When FeNiB2 (space group Imma) is calculated with MS2, the density of states within about 0.4 eV of the Fermi level is 0.390 states/eV per atom, the spin polarisation near the Fermi level is -24.72 % and the largest spin moment on one atom is 0.990 μB. When MgCu7O8 (space group Pm) is calculated with r²SCAN, the density of states within about 0.4 eV of the Fermi level is 0.944 states/eV per atom. We ran r2SCAN+rVV10 on Nb$_2$ZrHfS$_8$ (space group C2/m) and found that its density of states within about 0.4 eV of the Fermi level is 0.372 states/eV per atom. We ran WC on ordered Mg$_{0.5}$Hg$_{0.5}$Se$_5$ (space group C2/m) and found that its density of states within about 0.4 eV of the Fermi level is 0.231 states/eV per atom. When ordered Sb$_2$Se$_{0.5}$S$_{0.5}$ (space group P-3m1) is calculated with LDA (remark: doubtful), the density of states within about 0.4 eV of the Fermi level is 0.456 states/eV per atom. We ran AM05 on NbZr$_2$HfO$_8$ (space group R-3m) (at 2.5 GPa) (remark: doubtful) and found that its density of states within about 0.4 eV of the Fermi level is 0.314 states/eV per atom. When FeZn13 (space group C2/m) is calculated with PBE, the density of states within about 0.4 eV of the Fermi level is 0.295 states/eV per atom. When ordered PbGe$_{2.5}$Si$_{2.5}$ (space group P3m1) (+1.6% biaxial strain in the (0001) plane, other dimensions held) is calculated with LAK, the density of states within about 0.4 eV of the Fermi level is 0.051 states/eV per atom. We ran LDA on Hf6C5 (space group C2/m) (on the lattice of Nb6C5) and found that its density of states within about 0.4 eV of the Fermi level is 0.211 states/eV per atom. When Ti$_3$Zr$_2$HfN$_6$ (space group C2/m) (-0.5% biaxial strain in the (001) plane) is calculated with r²SCAN, the density of states within about 0.4 eV of the Fermi level is 0.417 states/eV per atom, the energy relative to the unstrained cell is 1.080 meV/atom and the mean in-plane stress, positive in tension is -2.929 GPa. When MnFe2Ni9 (space group P4/mmm) is calculated with PBE, the density of states within about 0.4 eV of the Fermi level is 0.841 states/eV per atom, the spin polarisation near the Fermi level is -40.42 % and the largest spin moment on one atom is 3.344 μB. We ran PBEsol on Al$_2$PtCo$_2$Ni (space group P-4m2) and found that its density of states within about 0.4 eV of the Fermi level is 1.118 states/eV per atom, its spin polarisation near the Fermi level is -61.48 % and its largest spin moment on one atom is 1.761 μB. When Al$_{10}$Co$_3$PtRh (space group Pm) is calculated with PBE, the density of states within about 0.4 eV of the Fermi level is 0.429 states/eV per atom. We ran LDA on TaSSe (space group P2$_1$/m) and found that its density of states within about 0.4 eV of the Fermi level is 0.457 states/eV per atom. When ordered NbS$_{1.25}$Se$_{0.75}$ (space group P3m1) is calculated with GFN1-xTB (tight binding), the density of states within about 0.4 eV of the Fermi level is 1.041 states/eV per atom. When Pd$_3$PtTi$_4$Si$_8$ (space group Pm) (+2.4% shear strain between [010] and [001]) is calculated with PBE, the density of states within about 0.4 eV of the Fermi level is 0.488 states/eV per atom, the energy relative to the unstrained cell is 1.596 meV/atom and the shear stress is 1.426 GPa. When Ti$_4$LiRbO$_8$ (space group F-43m) is calculated with RPBE, the density of states within about 0.4 eV of the Fermi level is 0.374 states/eV per atom, the spin polarisation near the Fermi level is 27.79 % and the largest spin moment on one atom is 0.268 μB. When TaW3S2Se6 (space group Pm) (+1.5% uniaxial strain along [001], other dimensions held) is calculated with LDA, the density of states within about 0.4 eV of the Fermi level is 0.261 states/eV per atom, the energy relative to the unstrained cell is 1.006 meV/atom and the uniaxial stress, positive in tension is 1.060 GPa. We ran PBE+D3(BJ) on WMoSe2Te2 (space group P21/m) (-0.8% biaxial strain in the (001) plane) and found that its density of states within about 0.4 eV of the Fermi level is 0.305 states/eV per atom, its energy relative to the unstrained cell is 1.584 meV/atom and its mean in-plane stress, positive in tension is -1.383 GPa. When GaB$_5$P$_3$As$_3$ (space group P3m1) is calculated with rev-vdW-DF2, the density of states within about 0.4 eV of the Fermi level is 0.155 states/eV per atom. We ran PBE on CrVO4-type PVO4 (space group Cmcm) (no spin) (remark: doubtful) and found that its density of states within about 0.4 eV of the Fermi level is 0.628 states/eV per atom. When IrCu3Al8 (space group C2) is calculated with r²SCAN, the density of states within about 0.4 eV of the Fermi level is 0.322 states/eV per atom. We ran PBEsol on Mn2Pt2GaBi (space group R3m) (no spin) and found that its density of states within about 0.4 eV of the Fermi level is 1.949 states/eV per atom. When Al$_3$Ga$_3$N$_5$P (space group P3m1) (-0.5% uniaxial strain along [1-100]) is calculated with PBE, the density of states within about 0.4 eV of the Fermi level is 0.058 states/eV per atom, the energy relative to the unstrained cell is 0.252 meV/atom and the uniaxial stress, positive in tension is -1.226 GPa. When NiCo$_3$Si$_8$ (space group Cmmm) (-2% uniaxial strain along [010]) is calculated with PBEsol, the density of states within about 0.4 eV of the Fermi level is 0.257 states/eV per atom, the energy relative to the unstrained cell is 2.421 meV/atom and the uniaxial stress, positive in tension is -3.089 GPa. We ran PBE on Co$_7$Hf$_4$Ge$_6$ (space group Im-3m) (-1.5% biaxial strain in the (001) plane) and found that its density of states within about 0.4 eV of the Fermi level is 0.475 states/eV per atom, its energy relative to the unstrained cell is 6.748 meV/atom and its mean in-plane stress, positive in tension is -5.133 GPa. We ran r²SCAN on PtCo$_3$Si$_8$ (space group Pmmm) and found that its density of states within about 0.4 eV of the Fermi level is 0.258 states/eV per atom. We ran WC on ZnPt$_2$La (space group P6$_3$/mmc) (on the lattice of LaNi2Zn) (remark: doubtful: the average over energy may be far from the value at the Fermi level itself, and can even change the other way) and found that its density of states within about 0.4 eV of the Fermi level is 0.418 states/eV per atom. We ran PBEsol on TiCoSi (space group Pnma) (on the lattice of ScCoSi) and found that its density of states within about 0.4 eV of the Fermi level is 0.870 states/eV per atom. When ordered Si$_{1.5}$Ge$_{0.5}$C (space group P3m1) (at 4.5 GPa) is calculated with LAK, the density of states within about 0.4 eV of the Fermi level is 0.183 states/eV per atom. We ran LDA on NbTa$_2$C$_3$ (space group Pmc2$_1$) and found that its density of states within about 0.4 eV of the Fermi level is 0.452 states/eV per atom. When ordered PtGe$_{0.375}$Si$_{0.625}$ (space group Pm) (+1% biaxial strain in the (001) plane, other dimensions held) is calculated with PBE, the density of states within about 0.4 eV of the Fermi level is 0.256 states/eV per atom.